Calculated properties

With r2SCAN+rVV10 shifted to the HSE06 gap, we obtain for Br₆CdPbRb₂ (Fm3̄m) a direct absorption edge (α = 10 μm⁻¹) of 3.51 eV, an α_dir(589 nm) of 0.00 per μm and a maximum theoretical PV efficiency for a 0.5-micrometer-thick absorber (direct absorption only) of 0.9 %.
Calculations on Cl₇Cu₂Sn₂ (C2/m) with r2SCAN+rVV10 shifted to the HSE06 gap yield a direct absorption edge (α = 10 μm⁻¹) of 1.36 eV and a maximum theoretical PV efficiency for a 0.5-micrometer-thick absorber (direct absorption only) of 27.4 %.